crystal & symmetry & method & result \\
\hline
rhombohedral La$_{3}$Pd$_{7}$B$_{2}$ & R-3m, #166 & DFT (r2SCAN) & permittivity at 633 nm (ε1) -0.75; permittivity at 633 nm (ε2) 19 \\
rhombohedral Ce$_{8}$C$_{3}$O$_{4}$N & R-3m, #166 & DFT (r2SCAN) & field gradient Vzz (C) -0.05 ×10²¹ V/m²; field gradient's asymmetry (C) 0.80; field gradient Vzz (N) 0.12 ×10²¹ V/m²; field gradient's asymmetry (N) 0.17; quadrupole coupling size (N) 0.060 MHz; highest NQR line (N) 0.048 MHz \\
monoclinic TeSeO$_{4}$ & Cc, #9 & r2SCAN shifted to the HSE06 gap & onset of direct absorption at 1 per μm 4.31 eV; calculated onset above band gap 0.12 eV; onset of direct absorption at 10 per μm 4.32 eV; direct absorption at 589 nm 0.00 per μm; efficiency of an ideal solar cell 0.5 μm thick by direct absorption 0.0 % \\
trigonal Sr$_{2}$Pd$_{3}$CuSi$_{2}$ & P3m1, #156 & DFT (r2SCAN) & elastic constant (C11) 147 GPa; elastic constant (C12) 78.6 GPa; elastic constant (C13) 33.8 GPa; elastic constant (C33) 105 GPa; elastic constant (C44) 18.0 GPa; elastic constant (C14) -1.4 GPa \\